DFT results

| formula | space group | system | functional | remark | electron affinity [eV] |
|---|---|---|---|---|---|
| YIr2O6 | - | (11-20) film, about 10 Å thick (on the ordered crystal's own axes) | r2SCAN | not the ground state; doubtful | 5.44 |
| Cs2RbAsF6 | Fm-3m | (110) surface, 13.3 Å film | r²SCAN+rVV10 | - | 0.77 |
| (11-20) InAl3P2As2 surface | #160 | film thickness 10.0 Å | r2SCAN | - | 4.35 |
| Fr4RbBr5 | Immm | (010) surface, 10.9 Å film | optPBE-vdW | - | 2.08 |
| (110) WAlO4 surface | #12 | film thickness 14.5 Å | r2SCAN | - | 4.51 |
| (001) CsAuSe3 surface | #15 | film thickness 10.6 Å | HISS | - | 3.02 |
| PdCuBr6 | #12 | freestanding sheet, 1L | HSE12 | - | 5.74 |
| CuSe2Cl | #14 | freestanding sheet, 5-layer-thick film | r²SCAN-L | - | 4.89 |
| (001) NaAlSe2 surface | #12 | film thickness 16.9 Å | TM | - | 3.40 |
| (100) NaAgF2 surface | #12 | film thickness 10.9 Å | PBEsol | - | 3.82 |
| KBiSSe | R3m | (11-20) surface, 10.4 Å film | rMS-RPBEl | - | 2.77 |
| (010) InAlSe2 surface | #9 | film thickness 8.7 Å | HSE06 | - | 3.05 |
| cesium magnesium triiodide (CsMgI3) | #194 | (10-10)-oriented surface, film thickness 14.1 Å | HSE06 | - | 1.57 |
| (110) SnPo surface | #216 | film thickness 10.2 Å | LDA | - | 4.44 |
| CdSn2I6 | #12 | freestanding sheet, 2-layer-thick film | r²SCAN+D3(BJ)-ATM | - | 3.75 |
| (100) Sr2MnO3F surface | #129 | film thickness 3.8 Å | HSE06 | not the ground state | 2.93 |
| Fr2NaInF6 | Fm-3m | (110) surface, 12.7 Å film | SCAN+rVV10 | - | 2.28 |
| (100) Hg5S2Se2Te surface | #119 | film thickness 8.7 Å | LDA | - | 4.83 |
| (100) SrAu2SnS4 surface | #23 | film thickness 16.2 Å | HSE06 | - | 4.16 |
| Sr3AsSb | Pmmn | (100) surface, 4.7 Å film | HSE06 | - | 2.45 |
| (100) Sr2ScO3Cl surface | #129 | film thickness 6.1 Å | r2SCAN | - | 1.45 |
| barium metatantalate (BaTa2O6) | #162 | (10-11)-oriented surface, film thickness 10.7 Å | r2SCAN | - | 2.47 |
| AuTlBr4 | C2/m | sheet, 2 layers | HISS+SOC | - | 5.51 |
| (010) CdZn2O3 surface | #9 | film thickness 15.1 Å | BEEF-vdW | - | 5.11 |
| (010) Tl3Cd2I7 surface | #55 | film thickness 7.4 Å | LDA | - | 3.75 |
| Al4P3As | P3m1 | (11-20) surface, 7.8 Å film | HSE06 | - | 3.66 |
| zirconium titanate (ZrTiO4) | #12 | (001)-oriented surface, film thickness 7.2 Å | PBEsol | - | 3.30 |
| calcium silicon nitride (CaSiN2) | #122 | (110)-oriented surface, film thickness 3.7 Å | MS1 | - | 1.68 |
| (010) Rb2P2MnS6 surface | #14 | film thickness 6.1 Å | r2SCAN | - | 2.28 |
| Ga4TeSeS2 | - | freestanding sheet | r2SCAN | doubtful | 3.65 |
| (11-20) MgCdZnSe3 surface | #156 | film thickness 8.3 Å | TASK | - | 2.85 |
| Ga6Se5S | #8 | freestanding sheet, 1L | HISS | doubtful | 3.40 |